Computed values

| Crystal | Case | Method | Remark | Result |
|---|---|---|---|---|
| O vacancy near the interface of orthorhombic HfO2(100) on amorphous SiO2 | 5.0 Å into the amorphous SiO2 from interface 1, total charge 0, reaction: Si-Si + H2O → Si-OH + H-Si | DFT-HSE06 | one path at one site in one model; may include a change elsewhere in the stack; the start differs between HSE06 and r2SCAN; not checked against measurements | activation energy of the forward reaction 1.41 eV |
| a regular Si-N bond near the interface of nitrided SiO2 on Si(001) | 1.5 Å into the amorphous SiO2 from interface 1, total charge 0, reaction: Si-N + HCl → Si-Cl + H-N | HISS | one path at one site in one model; may include a change elsewhere in the stack; not checked against measurements | activation energy of the forward reaction 3.02 eV; barrier height for the reverse reaction 2.62 eV; reaction energy ΔE_r (E_FS − E_IS) 0.40 eV |
| O₂Ge≡Ge• centre near the GeO2/Ge(001) interface, model 2 | 1.1 Å into the amorphous GeO2 from interface 1, total charge 0, reaction: Ge-H + H2O → Ge-OH + H2 | DFT-HSE06 | one path at one site in one model; an end point may not be fully relaxed; more than one step, with one saddle converged; not checked against measurements | activation energy of the forward reaction 1.37 eV |
| a C dangling bond (backed by three Si) near the interface of SiO2 on the polar faces of 4H-SiC (model 3) | 0.8 Å into the 4H-SiC from interface 2, the C face, (000-1), of 4H-SiC against SiO2, total charge 0, reaction: C-H → bare C + H on a nearby anion | DFT-r2SCAN | one path at one site in one model; the same calculation in HSE06 missed its lab check | activation energy of the forward reaction 2.98 eV |
| silicon dangling bond back-bonded to three oxygen atoms near the interface of SiO2 with Si0.75Ge0.25(001) coherently strained to Si | 3.6 Å into the amorphous SiO2 from interface 2, total charge 0, reaction: Si• + H2S → Si-SH + H | DFT-HSE06 | one path at one site in one model; not checked against measurements | activation energy of the forward reaction 0.19 eV; barrier height for the reverse reaction 0.10 eV; reaction energy ΔE_r (E_FS − E_IS) 0.09 eV |
| an As dangling bond (backed by two Ga and one In) near the interface of Al2O3 on In0.5Ga0.5As(110) | 1.0 Å into the In0.5Ga0.5As from interface 1, the upper (110) face of In0.5Ga0.5As against Al2O3, total charge 0, reaction: As• + H2O → As-OH + H | DFT-HSE06 | one path at one site in one model; the released atom ends up bonded, not free; an end point may not be fully relaxed; more than one step, with one saddle converged; the path dips below its start; not checked against measurements | activation energy of the forward reaction 1.57 eV |
| O vacancy close to the GaN(0001)/Al2SiO5 interface | 5.0 Å into the amorphous Al2SiO5 from interface 1, the Ga face, (0001), of GaN against Al2SiO5, total charge 0, reaction: the O vacancy + H2 → 2 H on its cations | r2SCAN+rVV10 | one path at one site in one model; may include a change elsewhere in the stack; not checked against measurements | activation energy of the forward reaction 1.71 eV; barrier height for the reverse reaction 2.34 eV; reaction energy ΔE_r (E_FS − E_IS) -0.64 eV |
| threefold-coordinated Si atom bonded to two Si and one O, close to the HfSiO4/Si(001) interface | 0.6 Å into the Si from interface 2, the lower (001) face of Si against HfSiO4, total charge 0, reaction: Si-Cl + H2O → Si-OH + HCl | r2SCAN+rVV10 | one path at one site in one model; more than one step, with one saddle converged; not checked against measurements | activation energy of the forward reaction 1.57 eV; barrier height for the reverse reaction 0.19 eV |
| an N dangling bond (backed by two Ga and one Al) near the interface of SiO2 on the polar faces of Al0.25Ga0.75N | 0.8 Å into the Al0.25Ga0.75N from interface 2, the N face, (000-1), of Al0.25Ga0.75N against SiO2, total charge 0, reaction: N• + H2 → N-H + H | r2SCAN+rVV10 | one path at one site in one model; the start is hardly a minimum; the top is that of the reactants' approach, before the bond breaks; the reactants have a lower arrangement; not checked against measurements | activation energy of the forward reaction 0.01 eV |
| an O vacancy near the interface of HfO2 on Si(001) | 2.7 Å into the amorphous HfO2 from interface 1, the upper (001) face of Si against HfO2, total charge +2, reaction: H in the O vacancy + H on a nearby anion → the vacancy + H2 | HISS | one path at one site in one model; not checked against measurements | activation energy of the forward reaction 1.08 eV |
| missing O atom near the interface of amorphous La2O3 with amorphous SiO2 | 5.9 Å into the amorphous SiO2 from interface 1, total charge 0, reaction: Si-Si + H2O → Si-OH + H-Si | RPBE | one path at one site in one model; not checked against measurements | activation energy of the forward reaction 1.23 eV; barrier height for the reverse reaction 2.16 eV; reaction energy ΔE_r (E_FS − E_IS) -0.94 eV |
| missing O atom near the interface of amorphous Al2O3 with amorphous SiO2 | 6.1 Å into the amorphous SiO2 from interface 1, total charge 0, reaction: among the atoms of Si-Si + a free H atom, a step that forms Si-H | RPBE | one path at one site in one model; a more direct path may be much lower; may include a change elsewhere in the stack; the start is hardly a minimum; not checked against measurements | activation energy of the forward reaction 0.09 eV |
| regular O atom near the interface of amorphous SiO2 on rutile SnO2(101) | 0.3 Å into the rutile SnO2 from interface 1, total charge +1, reaction: O-H → H on another O, sought towards the channel's middle | HISS | one path at one site in one model; the reactants have a lower arrangement; not checked against measurements | activation energy of the forward reaction 0.44 eV; reaction energy ΔE_r (E_FS − E_IS) -0.83 eV |
| N vacancy close to the GaN(1-100)/SiO2 interface | 1.7 Å into the GaN from interface 1, total charge +1, reaction: the N vacancy + H2 → 2 H on its cations | DFT-r2SCAN | one path at one site in one model; may include a change elsewhere in the stack; not checked against measurements | activation energy of the forward reaction 0.05 eV; barrier height for the reverse reaction 1.52 eV; reaction energy ΔE_r (E_FS − E_IS) -1.47 eV |
| regular O atom near the interface of SiO2 on Si0.5Ge0.5(001) strained to Si | 0.5 Å into the amorphous SiO2 from interface 1, total charge +1, reaction: H in a bond of the channel → H on the interface's O | HISS | one path at one site in one model; the reactants have a lower arrangement; not checked against measurements | activation energy of the forward reaction 1.61 eV; reaction energy ΔE_r (E_FS − E_IS) 0.14 eV |
| O-vacancy defect near the SiO2/Si0.25Ge0.75(001) interface, Si0.25Ge0.75 strain-free | 0.1 Å into the Si0.25Ge0.75 from interface 1, total charge 0, reaction: Si-Si + HF → Si-F + H-Si | DFT-HSE06 | one path at one site in one model; an end point may not be fully relaxed; not checked against measurements | activation energy of the forward reaction 1.92 eV; barrier height for the reverse reaction 1.81 eV; reaction energy ΔE_r (E_FS − E_IS) 0.10 eV |